First-principles data

We ran r2SCAN+rVV10 on C18H18Cl2N2O2 (P-1) (remark: doubtful) and found that its average electron effective mass is 3.38 m₀.
When Ir2SSeSn2 (Pc) (+1.2% biaxial strain parallel to (010)) is calculated with r2SCAN+rVV10+SOC, the average electron effective mass is 1.69 m₀.
When K4Mg2SnSi (Amm2) is calculated with mBEEF, the average electron effective mass is 0.26 m₀.
When KLa2NbO6 (R3) is calculated with WC, the average electron effective mass is 3.14 m₀.
When thiourea (CH4N2S) phase VI (Pnma) (under an applied pressure of 1 GPa) is calculated with r2SCAN+D3(BJ)-ATM, the average electron effective mass is 1.86 m₀.
When YSc2In2N5 (R3m) (+0.5% uniaxial strain along [0001]) is calculated with r2SCAN, the average electron effective mass is 0.42 m₀.
We ran PBEsol+D3(BJ) on Mg2Hg3S5 (I-4m2) (remark: doubtful: it relaxed to a cell whose proportions differ from the given one's by over 8%) and found that its average electron effective mass is 0.12 m₀.
We ran rVV10 on BrClSc2Te2 (Cm) (remark: doubtful) and found that its average electron effective mass is 1.49 m₀.
When CdKRbTe (F-43m) is calculated with r2SCAN, the average electron effective mass is 0.38 m₀.
We ran r2SCAN+D3(BJ) on Ga2SeTe (P-6m2) and found that its average electron effective mass is 0.13 m₀.
When ZrSn2S4Se2 (Cm) (+0.8% uniaxial strain along [010]) is calculated with rev-vdW-DF2, the average electron effective mass is 0.48 m₀.
We ran SOGGA on S2Sc2Te (P-3m1) and found that its average electron effective mass is 0.79 m₀.
When C4Cl4S3 (P-1) is calculated with rVV10, the average electron effective mass is 1.84 m₀.
We ran HSE06 on Mg7O8Sn (R-3m) and found that its average electron effective mass is 0.57 m₀.
When Br3I3K2S (Fmm2) ((001) in-plane biaxial strain of +2.4%, no out-of-plane cell relaxation) is calculated with r2SCAN+D3(BJ), the average electron effective mass is 0.35 m₀.
We ran TASK on CdSSe2Te3Zn5 (Pm) (with the lattice vectors of MgZn5STe3Se2) and found that its average electron effective mass is 0.17 m₀.
When HfPtSSe3 (Cm) is calculated with rev-vdW-DF2, the average electron effective mass is 0.47 m₀.
We ran PBEsol on F8Mg2NiSr (P2/m) (remark: doubtful) and found that its average electron effective mass is 3.75 m₀.
When Na4O5Te (I4) (+1% biaxial strain parallel to (110)) is calculated with HLE16, the average electron effective mass is 0.97 m₀.
When InSSbSe2 (P3m1) (uniaxial strain ε = +0.5% along [11-20]) is calculated with OFR2, the average electron effective mass is 0.17 m₀.
When Bi2Ca2O7 (C2/m) is calculated with WC, the average electron effective mass is 0.40 m₀.
We ran rMS-RPBEl on CdIn2O6Si (R3) (uniaxial strain ε = +4.5% along [0001]) and found that its average electron effective mass is 0.20 m₀.
We ran r2SCAN+rVV10 on ThZrTiO6 (Cm) (-0.8% uniaxial strain along [100]) (remark: doubtful) and found that its average electron effective mass is 3.70 m₀.
We ran SCAN on Br2Cl2K2Zn (I4/mmm) (with the lattice vectors of K2CdCl2Br2) and found that its average electron effective mass is 0.49 m₀.
We ran r2SCAN on Mg4MnCd3S4Te4 (Cm) (+1.5% uniaxial strain along [010]) and found that its average electron effective mass is 0.22 m₀.
We ran SOGGA11 on Mo3O12W (Cm) ((001) in-plane biaxial strain of +3%, no out-of-plane cell relaxation) (remark: doubtful) and found that its average electron effective mass is 1.34 m₀.
We ran N12 on C7H5NO5 (P-1) (-1.5% biaxial strain parallel to (001)) (remark: doubtful) and found that its average electron effective mass is 3.96 m₀.
When C22H12N2O2S (P-1) (under an applied pressure of 3 GPa) is calculated with r2SCAN+D3(BJ) (remark: doubtful), the average electron effective mass is 3.60 m₀.
We ran r2SCAN on lithium niobite (LiNbO2) (uniaxial strain ε = +1.5% along [1-100]) and found that its average electron effective mass is 1.33 m₀.
We ran rVV10 on C6H6S6 (P21/c) (at 3 GPa) and found that its average electron effective mass is 1.32 m₀.
When Cu4In2Al2S6TeSe (P1) (at 2 GPa) is calculated with PBEsol, the average electron effective mass is 0.13 m₀.
We ran r2SCAN on F6KSb (R-3) and found that its average electron effective mass is 0.85 m₀.